We ran AM05 on CsRbNa2Cd2O4 (Cm) and found that its hole effective mass m<sub>h</sub>* harmonically averaged over directions is 2.722 m₀ and its ΔE<sub>mix</sub> vs. C2/m CsNaCdO<sub>2</sub> and C2/m RbNaCdO<sub>2</sub> is 0.710 meV atom⁻¹. We ran PBEsol+U on EuLiSF (P4/nmm) and found that its average electron effective mass is 0.55 m₀. When antiperovskite Sr<sub>3</sub>SnO is calculated with MACE-MPA-0 (machine-learned potential), the heat of formation is -1.57 eV per atom. When Sr<sub>4</sub>GeTe<sub>5</sub> (I4/mmm) (constrained to the Sr<sub>4</sub>SnTe<sub>5</sub> lattice) is calculated with GGA-PBEsol (remark: doubtful), the mean electronic dielectric constant ε<sub>∞</sub> is 10.70 and the polarization-averaged long-wavelength refractive index is 3.272. When CaHe<sub>2</sub>SnF<sub>6</sub> (Fm-3m) is calculated with TASK (remark: doubtful), the average electron effective mass is 1.06 m₀. We ran LDA on Hf<sub>5</sub>Cd (P4/mmm) (+1% axial strain in the [100] direction) and found that its DOS near E<sub>F</sub> (about ±0.2 eV) is 1.212 states/eV per atom. When ordered Zn<sub>0.75</sub>Cd<sub>0.25</sub> (R-3m) is calculated with r²SCAN, the average volume per atom is 16.5 A^3/atom. When ordered Mg<sub>0.5</sub>Cd<sub>0.5</sub>SiSb<sub>1.5</sub>P<sub>0.5</sub> (P1) is calculated with r²SCAN, the heat of formation is -0.12 eV per atom. We ran SevenNet-0 (machine-learned potential) on AgInGa<sub>4</sub>Te<sub>4</sub>Se<sub>4</sub> (P-42m) and found that its C<sub>44</sub> is 12.76 GPa, its maximum phonon frequency at Γ (simulation cell) is 222.6 1/cm, its Poisson's ratio (Voigt–Reuss–Hill average) is 0.324, its polycrystalline longitudinal sound velocity is 2.849 km s⁻¹, its isotropic aggregate V<sub>S</sub> is 1.452 km s⁻¹ and its Θ<sub>D</sub> (elastic) is 156.7 K. When KAlSbH (R3m) (+2% biaxial strain in the (0001) plane) is calculated with vdW-DF3-opt1, the average volume per atom is 26.0 A^3/atom. When Cr<sub>4</sub>Ru (I4/m) ((001) plane strained biaxially by +2%) is calculated with GGA-PBEsol (remark: without LO-TO splitting), the highest optical phonon frequency at Γ is 284 1/cm. When CdMg2ZnSeTe3 (Amm2) is calculated with HSE (remark: without LO-TO splitting), the highest optical phonon frequency at Γ is 277 1/cm. We ran HSE12s on K2PbSnAs2 (P3m1) and found that its computed minimum direct band gap is 0.687 eV. When BiSeCl (P6<sub>3</sub>mc) is calculated with rev-vdW-DF2, the lowest q = 0 optical phonon frequency ν<sub>opt</sub> (minus sign if imaginary) is 20.19 1/cm, the mean phonon thermal conductivity κ<sub>ph</sub> at a temperature of 300 K is 2.668 W/mK, the κ<sub>lat</sub> ⊥ c at 300 K is 3.614 W/mK, the lattice thermal conductivity in the c direction at 300 K is 0.775 W/mK and the mean κ<sub>lat</sub> of the monoisotopic crystal at T = 300 K is 2.684 W/mK. When V3Cu (Cmmm) (at 20 GPa) is calculated with HSEsol, the lowest q = 0 optical phonon frequency ν<sub>opt</sub> (minus sign if imaginary) is 100.6 1/cm. We ran rev-vdW-DF2 on La<sub>4</sub>Pt<sub>2</sub>Zn<sub>3</sub>Ag<sub>3</sub> (Fmm2) and found that its DOS near E<sub>F</sub> (about ±0.4 eV) is 0.719 states/eV per atom. When L10 MnAl ((110) plane strained biaxially by -2.4%) is calculated with HSE, the magnetization M is 1.81 μB per atom. When ordered Cd<sub>0.4</sub>Hg<sub>0.6</sub>S<sub>0.4</sub>Te<sub>0.6</sub> (R3m) is calculated with HSE, the computed band gap E<sub>g</sub> is 0.00 eV. We ran rVV10 on In<sub>5</sub>GaSe<sub>6</sub> (Cm) and found that its average electron effective mass is 0.11 m₀. We ran PET-MAD-S 1.6 (machine-learned potential) on BeCd<sub>3</sub>Se<sub>4</sub> (I-42m) (constrained to the BeZn<sub>3</sub>Se<sub>4</sub> lattice) and found that its lowest q = 0 optical phonon frequency ν<sub>opt</sub> (minus sign if imaginary) is -26.51 1/cm. We ran HSE on Tl2BiOF5 (I4mm) and found that its heat of formation is -1.67 eV per atom. We ran GGA-PBEsol on AgNi<sub>2</sub>VS<sub>4</sub> (P-42m) and found that its magnetization M is 0.20 μB per atom. We ran PET-MAD-S 1.6 (machine-learned potential) on FrK<sub>3</sub>Cl<sub>4</sub> (Cmmm) and found that its lowest q = 0 optical phonon frequency ν<sub>opt</sub> (minus sign if imaginary) is 44.48 1/cm. We ran GGA-PBEsol on BaTiPb2O6 (P4mm) and found that its average volume per atom is 14.5 A^3/atom. We ran HSE on BaSiP2O8 (C2/m) (-1% uniaxial strain along [010]) and found that its computed band gap E<sub>g</sub> is 7.33 eV. We ran r²SCAN on Sc<sub>4</sub>TiVNi<sub>6</sub> (C2/m) (P = 15 GPa) and found that its lowest q = 0 optical phonon frequency ν<sub>opt</sub> (minus sign if imaginary) is 50.08 1/cm. When ordered IrBiSe<sub>0.25</sub>S<sub>0.75</sub> (R3) is calculated with HSE, the maximum phonon frequency at Γ (simulation cell) is 335.5 1/cm and the ΔE<sub>mix</sub> vs. P213 IrBiSe and P213 IrBiS is 8.013 meV atom⁻¹. We ran r²SCAN on CaZn<sub>5</sub>P<sub>4</sub> (P-3m1) and found that its average volume per atom is 17.8 A^3/atom. We ran r²SCAN on MgZn3SeTe3 (R3m) and found that its hole effective mass m<sub>h</sub>* harmonically averaged over directions is 0.284 m₀. When Cs2MgSiTe4 (I-42m) is calculated with HSE, the computed minimum direct band gap is 2.494 eV and the hole effective mass m<sub>h</sub>* harmonically averaged over directions is 0.594 m₀. When AuF<sub>2</sub> (Cmce) is calculated with r2SCAN+D3(BJ) (remark: without LO-TO splitting), the highest optical phonon frequency at Γ is 493 1/cm. When NbRh<sub>3</sub>Ga<sub>2</sub> (P4/mmm) is calculated with HSE, the lowest q = 0 optical phonon frequency ν<sub>opt</sub> (minus sign if imaginary) is 95.05 1/cm.